First-principles data

Compound	Symmetry	System	Functional	Remark	Result	measured
amorphous phase of InGaZnO4 (3 K/ps quench)	-	O atom (bonded to 3 In; 3.36 Å from the defect) at interstitial H (charge -1; as H on metal; nearest metals Ga at 1.7 Å, Zn at 1.8 Å, Ga at 2.5 Å, In at 2.9 Å and In at 3.2 Å)	r²SCAN	not checked against measurements; a learned potential made the glass; usually not the lowest form at this charge; without the cell's charged background, about 0.2 eV higher per unit of positive charge; with the core hole its sign may differ	initial-state oxygen 1s core-electron binding energy minus its mean value in the film without defects -0.47 eV; initial-state O 1s core-level binding energy shift relative to the same atom in the defect-free structure 0.04 eV	-
PdAl	P213	-	optB88-vdW//rev-vdW-DF2	counts from a falsely ferromagnetic state of an element	E_f -0.90 eV/atom	PdAl (phase not stated): formation enthalpy = -180 kJ/mol